First-principles data

BiCu2Pd9 (P4/mmm) by r²SCAN → permittivity at 633 nm (ε1) -11, permittivity at 633 nm (ε2) 20
Y2TbCs3S6 (C2/m) by r²SCAN+rVV10 → nearest neighbours (Tb–S) 2.77 Å, nearest neighbours (Y–S) 2.77 Å, nearest neighbours (Cs–S) 3.46 Å